When Nb2V3Tl (space group Amm2) is calculated with r2SCAN meta-GGA, the density of states N(E) averaged over approximately E_F ± 0.4 eV is 0.861 states/eV per atom and the V5Tl–Nb5Tl mixing energy (Cmmm endmembers as reference) is 64.20 meV atom⁻¹.

We ran r2SCAN meta-GGA on HfTiTe3 (space group P21/m) and found that its density of states N(E) averaged over approximately E_F ± 0.4 eV is 0.606 states/eV per atom.

We ran DFT (PBEsol) on a neutral C interstitial in Hf3C2Sb (space group P63/mmc) (36-atom cell) and found that its density of states N(E) averaged over approximately E_F ± 0.4 eV is 0.300 states/eV per atom.

When CSi3Sn (space group Cm, no. 8) is calculated with TPSS, the density of states N(E) averaged over approximately E_F ± 0.4 eV is 0.161 states/eV per atom.

We ran PBEsol+SOC on AuMn2RhSb2 (space group P-4m2, no. 115) (remark: doubtful) and found that its density of states N(E) averaged over approximately E_F ± 0.4 eV is 0.312 states/eV per atom.

When the point defect Cd_Al in Al2NbNi (space group P4/mmm, no. 123) (1 in 16) is calculated with r2SCAN meta-GGA, the density of states N(E) averaged over approximately E_F ± 0.4 eV is 0.394 states/eV per atom.

We ran vdW-DF3-opt1 on the point defect B_C in CGe3Mo5 (space group P63/mcm, no. 193) (1 in 4) and found that its density of states N(E) averaged over approximately E_F ± 0.4 eV is 0.756 states/eV per atom.

When Sb4Te7Y (space group P-3m1, no. 164) is calculated with optB88-vdW, the density of states N(E) averaged over approximately E_F ± 0.4 eV is 0.386 states/eV per atom.

We ran vdW-DF2 on the point defect v_Zn[0] (site 1 of 4) in Ca3LaZn8 (space group P3, no. 143) (36-atom cell) and found that its density of states N(E) averaged over approximately E_F ± 0.4 eV is 0.572 states/eV per atom.

When the point defect Fe_Ti (site 2 of 2) in N7Ti3Zr4 (space group P-1, no. 2) (1 in 6) is calculated with BEEF-vdW, the density of states N(E) averaged over approximately E_F ± 0.4 eV is 0.472 states/eV per atom, the spin polarization near the Fermi level is 3.07 %, the cell spin magnetic moment is 0.298 μ_B and the maximum local spin moment is 0.257 μ_B.

When Ta5NbRu6 (space group C2/m) is calculated with MS2, the density of states N(E) averaged over approximately E_F ± 0.4 eV is 0.660 states/eV per atom.

When Pd3Pt4Si8Ti (space group Pm, no. 6) is calculated with HSE06 hybrid DFT, the density of states N(E) averaged over approximately E_F ± 0.4 eV is 0.271 states/eV per atom.

When the point defect v_In[0] in Ag9In2Zn (space group P4/mmm, no. 123) (24-atom cell) is calculated with HSE03, the density of states N(E) averaged over approximately E_F ± 0.4 eV is 0.255 states/eV per atom.

When Mn5Si3-type Si3Zr5 (space group P63/mcm, no. 193) is calculated with r2SCAN meta-GGA, the density of states N(E) averaged over approximately E_F ± 0.4 eV is 0.483 states/eV per atom.

We ran r2SCAN meta-GGA on PdIn (space group Pm-3m) and found that its density of states N(E) averaged over approximately E_F ± 0.4 eV is 0.323 states/eV per atom.

We ran HSE06 hybrid DFT on a neutral Co-on-Si antisite in Co6BSi2 (space group P-62m) (27-atom cell) and found that its density of states N(E) averaged over approximately E_F ± 0.4 eV is 0.201 states/eV per atom, its spin polarization near the Fermi level is -20.10 %, its cell spin magnetic moment is 27.9 μ_B and its maximum local spin moment is 1.936 μ_B.

We ran r2SCAN+D3(BJ) on the point defect Mo_W (next to 6 Te) in ordered WVS2.5Te1.5 (space group P3m1, no. 156) (1 in 6) and found that its density of states N(E) averaged over approximately E_F ± 0.4 eV is 0.266 states/eV per atom, its spin polarization near the Fermi level is -7.66 %, its cell spin magnetic moment is 5.888 μ_B and its maximum local spin moment is 1.107 μ_B.

We ran rVV10 on the point defect Sb_Se (site 1 of 4) in ordered PtSe1.6Te0.4 (space group P-1, no. 2) (1 in 16) and found that its density of states N(E) averaged over approximately E_F ± 0.4 eV is 0.311 states/eV per atom.

We ran BEEF-vdW on Si substituting for C (site 1 of 2) in Zr5C4O (space group C2/m) (1 in 12) and found that its density of states N(E) averaged over approximately E_F ± 0.4 eV is 0.302 states/eV per atom.

We ran r2SCAN meta-GGA on MnPPd (space group P31m, no. 157) and found that its density of states N(E) averaged over approximately E_F ± 0.4 eV is 0.586 states/eV per atom, its spin polarization near the Fermi level is -14.44 % and its maximum local spin moment is 3.009 μ_B.

When the point defect Si_As (4-fold site) in As2IrLaRh (space group Cmme, no. 67) (1 in 12) is calculated with r2SCAN+SOC, the density of states N(E) averaged over approximately E_F ± 0.4 eV is 0.562 states/eV per atom.

We ran DFT (PBEsol) on the point defect Pb_Ge in GeIrTi (space group P-62c, no. 190) (1 in 12) (remark: doubtful: the average over energy may be far from the value at the Fermi level itself, and can even change the other way) and found that its density of states N(E) averaged over approximately E_F ± 0.4 eV is 0.455 states/eV per atom.

We ran HISS on Cr3Si-type GeV3 and found that its density of states N(E) averaged over approximately E_F ± 0.4 eV is 0.767 states/eV per atom.

When Ge2Si5Sn7 (space group Imm2, no. 44) is calculated with WC, the density of states N(E) averaged over approximately E_F ± 0.4 eV is 0.131 states/eV per atom.